Simulation summary

compound & symmetry & method & remark & result \\
\hline
HNaPRb & #156 & r²SCAN+rVV10 & - & hole effective mass m_h* in the (001) plane 1.5 m₀; hole effective mass along c 3.5 m₀ \\
AuBa₂Sb₂ & #12 & r²SCAN+rVV10 & - & Im ε_inter at ħω = 0.5 eV 3.2; Im ε_inter at ħω = 0.75 eV 3.4; Im ε_inter at ħω = 1 eV 4.0; Im ε_inter at ħω = 1.25 eV 9.2; Im ε_inter at ħω = 1.5 eV 13; Im ε_inter at ħω = 2 eV 16 \\
Ca4GaSb & P4/mmm & DFT-r2SCAN & - & Ca–Ga nearest-neighbor distance 3.13 Å; Ca–Sb nearest-neighbor distance 3.27 Å \\
In₄Ni₂Y & #62 & DFT-r2SCAN & - & Y-site V_zz 4.61 ×10²¹ V/m²; EFG asymmetry parameter η at the Y site 0.60 \\
Sn3Sb4 & P-43m & r²SCAN+rVV10 & - & Sn–Sb nearest-neighbor distance 2.85 Å \\
Ir₂MgSr₂ & #71 & DFT-r2SCAN & - & distance between nearest iridium atoms 2.55 Å; Mg–Ir nearest-neighbor distance 2.71 Å; Sr–Ir nearest-neighbor distance 3.20 Å \\
Cr₂Hg₂S₆Ta & #12 & r²SCAN+rVV10 & - & DOS at E_F with SOC 0.38 per eV per atom \\
Co₄Zn₃ & #139 & DFT-r2SCAN & metallic, and in good metals electrons carry most of the heat & K/G 2.61; longitudinal speed of sound 5.13 km/s; transverse wave speed c_T 2.58 km/s; average elastic wave velocity v_m 2.89 km/s; θ_D 378 K; κ_ph,min 1.1 W/m-K \\